Q: What does r2SCAN+rVV10 give for Cs2AgCl3 (space group Pnma)?
A: The isochoric specific heat at 298 K is 0.304 J/(g K).